clean Si(001)-(2×1) surface, reaction Si3H8(g) → SiH(SiH3)2* + H* (dissociative adsorption) at facing atoms of two dimer rows (bare Si and bare Si), 2.36 nm² supercell / r2SCAN+rVV10 (remark: a state with two lone dangling bonds may have a lower, spin-polarized form) / ΔZPE_rxn (separated reactants → product): 0.04 eV
bare Re(0001) surface, ordered monolayer of the amine C6H7N (R-NH2 → RNH2*, R = phenyl), 3.81 molecules/nm², 2 per cell / rev-vdW-DF2 (remark: this kind of calculation missed its lab check; such tilts were far too large; not every molecule is bonded to the surface; a ring has leant over, and binds through its carbons) / mean polar angle of the tail axes w.r.t. the surface normal: 70 degrees
ruthenium oxide RuO2 (P42/mnm, No. 136), (110)-oriented surface, rutile form, slab 15.8 Å thick, relaxed with (1×1) periodicity, cleavage between atomic layers separated by 0.70 Å, top and bottom terminated by O, for the oxygen atom closest to the vacuum / r2SCAN / outward displacement from the ideal bulk position: -0.06 Å / displacement parallel to the surface from the ideal bulk site: 0.00 Å / Bader charge: -0.78 e / nearest O–Ru separation: 1.889 Å
α-quartz GeO2 (P3121, No. 152), aluminum replacing germanium complexed with fluorine replacing oxygen, charge -1, spin 1/2, about C1 symmetry, nucleus: O with 1 Ge at 1.71 Å and 1 Al at 1.74 Å, 3.23 Å from the atom with the most spin / HSE06 (remark: this charge is never the stable one) / ¹⁷O A_iso: -23.5 MHz / uniaxial hyperfine constant b of the oxygen-17 nucleus (A∥ = a + 2b): -1.10 MHz / oxygen-17 quadrupole coupling constant (QCC): -6.80 MHz / asymmetry parameter of the electric-field-gradient (EFG) tensor: 0.29 / net unpaired spin inside the atomic Voronoi polyhedron: 0.020 electrons / s contribution to the site's PAW-sphere spin magnetisation: 0.003 electrons
cubic Y2O3, antimony replacing yttrium, at the Y site with 6 O neighbors (average distance 2.28 Å), spin moment 1 μB in the +1 charge state and 0 μB in the 0 charge state / r2SCAN + one-dimensional multiphonon theory with HSE06 coupling (remark: one charge is never the lowest (negative U); the host also self-traps holes; depends on where the coupling is taken; such values missed their lab check badly, and real capture can be far faster) / direct multiphonon hole capture cross-section at 300 K, charge state 0: 3e-16 cm²
polar orthorhombic (Pca21) ZrO2 with Si on 3.12% of the cation sites and Sn on 3.12% of the cation sites, stress-free, one quasi-random Zr30SiSnO64 cell, single domain, axis 1 the long one and 3 along the polarization as counted from fluorite / r2SCAN (remark: not checked against measurements) / piezoelectric tensor component e33: -1.94 C/m2 / piezoelectric tensor component e31: -2.58 C/m2 / piezoelectric tensor component e32: -2.16 C/m2 / piezoelectric tensor component e15: -0.44 C/m2 / piezoelectric tensor component e24: 0.85 C/m2
OH adsorbed on Mo(110) precovered with 1.8 CH2CHCHCH2 per nm², 1.12 nm² cell / optB88-vdW//rev-vdW-DF2 (remark: the same calculation in rev-vdW-DF2 missed its lab check on clean surfaces; the layer has a lower arrangement that the search missed) / formation energy (reference species: H2O(g), H2(g)): -1.36 eV / E_ads − E_ads(clean surface), positive if weaker: 0.11 eV
wurtzite AlN (P63mc, No. 186), carbon replacing nitrogen complexed with zirconium replacing aluminum, charge -1, spin 1/2, about Cs symmetry, nucleus: Zr with 4 N at 2.09 to 2.78 Å and 1 C at 2.14 Å, part of the defect and with the most spin / PBEsol on HSE06 geometries (remark: not checked against measurements) / C_Q(⁹¹Zr): -19.5 MHz
monoclinic HfO2 (P21/c, No. 14), tantalum replacing hafnium complexed with zirconium replacing hafnium, charge 0, spin 1/2, about C1 symmetry, nucleus: Ta with 7 O at 2.01 to 2.23 Å, part of the defect and with the most spin / DD-PBE0 on HSE06 geometries / net unpaired spin inside the atomic Voronoi polyhedron: 0.673 electrons
bare TiSi2 (001) substrate (C54 phase), S atom (bonded to 2 Si and 2 Ti of the surface) of adsorbed atomic S, surface concentration Γ = 0.64 nm⁻² / r2SCAN on r2SCAN+rVV10 geometries (remark: the thin slab distorts; the surface is metastable, as it has a lower form) / Q_Bader of S (ground state): -1.35 e / QTAIM charge of S in the presence of the core hole, including the hole's charge: -0.93 e / adsorbate Bader electron gain in the core-hole state (overstates charge transfer): 0.57
aqueous reaction with reactants Br2 and Cd(OH)(SeH)(H2O)2 and products CdBr(OH)(H2O)2 and SeHBr, in pure water, 1 M undissociated molecules, continuum solvation only / DLPNO-CCSD(T)/CBS//B3LYP-D4 plus ωB97M-V/SMD solvation (remark: checked against only a few measurements) / change in Gibbs energy on reaction at 25 °C: -111.7 kJ mol⁻¹
clean Co(0001) surface, S atom (bonded to 2 C, and to Co of the surface) of intact adsorbed thiophene, surface concentration Γ = 1.19 nm⁻² / PBEsol ΔSCF on r2SCAN+rVV10 geometries (remark: its lab check passed, but had no case like this; at best metastable, as a reacted form is lower) / S 2p3/2 BE (vs. E_F, one-point calibration to experiment): 163.52 eV
HfS2 (P-3m1) with Cl on 5.56% of the S sites (1.7×10²¹ cm⁻³), bulk layered crystal, periodic array of neutral dopants, at the undoped r2SCAN+rVV10 lattice, no spin-orbit coupling / r2SCAN on r2SCAN+rVV10 geometries (remark: not checked against measurements) / height of the Fermi level above the conduction band bottom in the undoped crystal with the same free-electron density and a uniform neutralising background: 0.185 eV
bare (111) face of Cu2O, surface Cu atom (bonded to H and 2 O; 0.6 Å below the adsorbate-free surface's top heavy atom) beside reacted SiH4 (split into SiH3 (on Cu and O) and H (on Cu)), surface concentration Γ = 0.81 nm⁻² / HSE06 ΔSCF on r2SCAN+rVV10 geometries (remark: its lab check passed, but had no case like this; another termination may be more stable; the surface is metastable, as it has a lower form; includes a rearrangement of the slab; other products may be lower; less sure for a transition metal in a compound) / Cu 2p3/2 binding energy shift relative to the substrate peak: 0.15 eV
amorphous In-Ga-Zn-O (In:Ga:Zn = 5:1:3), O atom (neighbours Zn at 1.90 Å (which has 4 O), In at 2.07 Å (5 O), In at 2.11 Å (5 O); 2.89 Å from the defect) at an O vacancy (charge +2; the missing O was bonded to 3 In and 1 Zn; nearest metals Zn at 2.1 Å, In at 2.5 Å, In at 2.6 Å, In at 2.8 Å and Zn at 3.1 Å), broadening width 1 eV, energies corrected to reproduce the experimental peak in ZnO / LAK with a full core hole on r2SCAN geometries (remark: not checked against measurements; a learned potential made the glass; includes a lasting rearrangement of the glass) / absolute height of the 1st of 4 peaks in the oxygen K-edge absorption spectrum: 0.85 Mb / oxygen K-edge photoabsorption cross section at peak 2 of 4: 0.60 Mb / σ_peak (O K-edge XAS, peak 3 of 4): 0.58 Mb / maximum cross-section of the 4th of 4 peaks in the O K-edge absorption spectrum: 0.47 Mb
atomic N adsorbed on Rh(111) precovered with 1.9 acac per nm², 1.57 nm² cell, acac: acetylacetonate / rev-vdW-DF2 (remark: this method missed its lab check on clean surfaces) / formation energy (reference species: NH3(g), H2(g)): 0.34 eV